Calculated properties

r²SCAN predicts that F_i in Ir (space group Fm-3m, No. 225) (under 1 bar of F2, if no compound forms) (remark: not checked against measurements) has a log₁₀ solubility of F (F/host atomic ratio) at 100 °C of -59.8, a log₁₀ solubility of F (F/host atomic ratio) at 400 °C of -35.1 and a log₁₀ solubility of F (F/host atomic ratio) at 800 °C of -23.6. r2SCAN+rVV10 gives a short-circuited metal-ferroelectric-metal capacitor of P4mm PbZr0.5Ti0.5O3(001) with IrO2-terminated SrIrO3(001) as the metal (17 cation planes thick, ending in PbO, ordered alloy, cubic perovskite SrIrO3 strained to fit the film, abrupt single-domain model, planes counted from the interface that the polarization points away from) (remark: not checked against measurements) a N(E_F) in cation plane 1 of 0.075 per eV per cation, a N(E_F) in cation plane 2 of 0.014 per eV per cation, a N(E_F) in cation plane 3 of 0.0021 per eV per cation, a N(E_F) in cation plane 4 of 0.00038 per eV per cation, a N(E_F) in cation plane 5 of 4.2e-05 per eV per cation and a N(E_F) in cation plane 6 of 8.4e-06 per eV per cation. r²SCAN gives In_Pb in tetragonal PbTiO3 (space group P4mm, No. 99) an indium Bader net charge at a total defect charge of +1 of 2.02 e and an indium Bader net charge at a total defect charge of -1 of 0.86 e. PBEsol predicts that the molybdenum impurity atom on the (111) facet of Cu (space group Fm-3m, No. 225) (unreconstructed, with the A step (close-packed, with a square microfacet), on the vicinal (557) surface with terraces 12.4 Å wide, one Mo per 7.6 Å of step, with Mo attached to the step as an adatom) has a height relative to the unrelaxed step edge of -0.04 Å, an in-plane offset Δx from the unrelaxed step edge in the step-down direction of 2.18 Å and a closest Mo-Cu contact of 2.52 Å. r²SCAN predicts that Hg_Al in corundum (Al2O3) (charge -1, atom: Al with 6 O at 1.91 to 1.92 Å, 3.0 Å from the defect) has a ground-state q_Bader(Al) of 2.52 e and a Δq_Bader(Al) relative to the pristine bulk of 0.01 e. transition-state theory on rev-vdW-DF2//r2SCAN+rVV10 gives MoF6 adsorbed on a-Si3N4 (F: 4.3 nm⁻², NH: 4.3 nm⁻²) (1.16 nm² cell, gas at 10 Pa) (remark: not checked against measurements; one patch of a glass that a learned potential made; the slab has a lower form) a log10 θ_mol,eq (fractional, non-reactive) at 250 °C of -11.5. r²SCAN gives Au on C's site in C (space group Fd-3m) (in its lowest form at each charge) (remark: the spin is unsure) a (+/0) charge transition level above the VBM of 1.28 eV, a ∂(ε(+1/0) − E_VBM)/∂P of 3 meV/GPa and a pressure dependence of the (+1/0) level depth below E_C, d(E_C − E_T)/dP of 2 meV/GPa. HSE06-D3(BJ)//r2SCAN+rVV10 predicts that the reaction O-[C3H9Si]* + Ru(EtCp)2 → O-Ru(EtCp)* + [C3H9Si]EtCp (Ru(EtCp)2 = bis(ethylcyclopentadienyl)ruthenium) at a full inhibitor layer of (dimethylamino)trimethylsilane (bound by SiMe3(NMe2) + H* → SiC3H9* + C2H7N; 3.4 per nm²) on amorphous InGaZnO4 with 6.9 OH/nm² (1.16 nm² cell) (remark: not checked against measurements; from a constrained structure, not a true saddle; one patch of a glass that a learned potential made; the slab has a lower form) has a transition-state level, with the zero of energy at the separated reactants of 5.92 eV. ωB97X-D3(BJ) gives gaseous Rh(Me-amd)(C2H4)2⁻ (doublet, anion of: (N,N'-dimethylacetamidinato)bis(ethylene)rhodium) a largest C2H4-Rh-N angle of 113 degrees and a N–Rh–N angle of 58 deg. PBE0-D3(BJ) gives gaseous AlCl2(Me-amd) (Me-amd: N,N'-dimethylacetamidinato) a total dipole moment of 6.61 D, an E_HOMO of -6.85 eV, a calculated H-L gap of 6.25 eV, a zero point energy of 355.9 kJ/mol, a molar entropy under standard conditions of pressure, 298 K of 465 J/(mol K) and a harmonic frequency of the mode with the highest IR intensity of 1594 cm⁻¹. ωB97M-V//ωB97X-D3(BJ) gives the dissociative attachment of a free electron to SiH2(PH3) (gas phase, products SiH(PH3)⁻ and H) (remark: not checked against measurements) a thermochemical threshold E_th(0 K) of 2.58 eV. HSE06//r2SCAN+rVV10 gives the removal of one surface atom as GeH4(g) on initially bare Ge(100), with buckled dimers (p(2×2)), after adsorbing 6.3 H per nm² (1.28 nm² cell) (remark: not checked against measurements; an upper bound) an E_rem, lowest value among the sites found, any ligands sourced from the surface of 4.22 eV. rev-vdW-DF2 predicts that solid Zr(C13H14)Br2 (C13H14 has SMILES CC(C)(c1ccc[cH-]1)c1ccc[cH-]1) (molecular crystal, space group P21/m, 2 formula units per primitive cell) (remark: this method missed its lab check on differences between like compounds; probably too high, as the crystal has no thermal expansion or disorder) has a ΔS_subl (T = 298 K, P = 1 bar) of 200 J/(mol K). DD-PBE0 on HSE06 geometries predicts that a vacancy of O next to a vacancy of Zr in HfZrO4 (space group Pc) (polar orthorhombic phase, Hf and Zr in alternate (001) planes, charge -3, spin 1/2, on the O site with 1 Hf and 2 Zr at a mean 2.11 Å, about C1 symmetry, nucleus: Hf with 7 O at 2.03 to 2.28 Å, 3.5 Å from the atom with the most spin) (remark: the isotropic part lacks core polarization) has an isotropic hyperfine coupling constant of ¹⁷⁷Hf of 27.0 MHz and a ¹⁷⁷Hf anisotropic hyperfine parameter b (A∥ = a + 2b) of 0.74 MHz. rev-vdW-DF2 predicts that an adlayer of Cp on Si-terminated HfSi(210) (axes b < c < a) (1.07 nm² cell) has an eΦ at an adsorbate coverage of 3.7 per nm² of 3.92 eV and a Δq_Bader per adsorbate (mean, negative for electron gain) at 3.7 nm⁻² of -0.58 e. RPBE + harmonic transition-state theory on rescaled rev-vdW-DF2 geometries and vibrations gives out-diffusion of hydrogen at the (110) face of molybdenum (1.8 H atoms/nm², from its most stable site up to 2.15 Å deep to that on the surface, no tunneling) (remark: almost no barrier, so only a formal rate) a log10 k (k in s⁻¹) at 200 °C of 13.0, a log10 k (k in s⁻¹) at 300 °C of 13.1 and a log10 k (k in s⁻¹) at 400 °C of 13.1. TASK predicts that a V_O complex with 2 N replacing 2 neighboring O, near the a-HfO2/a-In2O3 interface (2.0 Å into the amorphous HfO2 from interface 1) (remark: one site in one model; a nearby site is lower; a lower state of another sort isn't counted; includes a wider rearrangement of the stack; an unsure charge correction; the same calculation in HSE06 missed its lab check) has a trap energy E_T − E_V for the +4/+3 transition, with respect to the a-In2O3 valence band of 0.34 eV. ωB97M-V//PBE0-D3(BJ) predicts that the gas-phase reaction La(SH)3 → La(SH)2 + SH (remark: not checked against measurements) has a ΔH_diss(298 K) of the bond of 401.7 kJ/mol, a reaction Gibbs free energy at 298 K and 1 bar of 354 kJ/mol, a reaction Gibbs free energy at 500 K and 1 bar of 321 kJ/mol and a reaction Gibbs free energy at 700 K and 1 bar of 288 kJ/mol. harmonic transition-state theory on RPBE//rev-vdW-DF2 gives the reaction cyclo[C(C(CH)(CH2))CCHC(CH2)CHCH]* → cyclo[C(C(C)(CH2))CCHC(CH2)CHCH]* + H* on Ru(10-15) a log10 of the forward rate coefficient in s⁻¹ at 200 °C of 4.7, a log10 of the forward rate coefficient in s⁻¹ at 300 °C of 6.3, a log10 of the forward rate coefficient in s⁻¹ at 400 °C of 7.4 and a log10 of the site-normalized backward rate constant in s⁻¹ at unit coverages, 300 °C of 3.0. rev-vdW-DF2//r2SCAN+rVV10 predicts that MoO2Cl2 adsorbed on clean, unfunctionalized surface of amorphous HfO2 (1.19 nm² cell) (remark: this method missed its lab check on desorption; one patch of a glass that a learned potential made) has an adsorption energy of the intact molecule, negative when bound of -2.62 eV. r2SCAN-D4//ωB97X-D3(BJ) gives the gas-phase dissociation nPrCHO → CH3CH2CH2CO + H (parent molecule: butanal) (remark: not checked against measurements) a bond strength (BDE, 0 K) of 3.60 eV. HSE06 on r2SCAN geometries predicts that interstitial O at the perfect screw dislocation in Si (space group Fd-3m) (Burgers vector 1/2⟨110⟩, line along ⟨110⟩, core structure: glide set, reconstructed with a double period, one defect per 15.4 Å of line) (remark: the same calculation in r2SCAN missed its lab check; the clean core has a lower form, which was corrected for) has a defect–dislocation binding energy for q = 0, positive for attraction of 1.35 eV. PBEsol gives the band of the Si-O stretch of OH bonded to Si (mixed with the bend of OH bonded to Si; motion of the slab's own bonds; 4 modes per cell) at the reacting site before the step O-H* + Hf(MeCp)2Me(OMe) → O-Hf(MeCp)2(OMe)* + CH4 on α-cristobalite SiO2(101) with a single-silanol density of 4.9 nm⁻² (1.6 nm² cell) (remark: not checked against measurements) an out-of-plane IR intensity per cell of 300 km/mol. ωB97M-V//ωB97X-D3(BJ) gives gaseous SnOBr⁺ (rearranged, cation of: bromooxotin) a ground-state multiplicity of 1.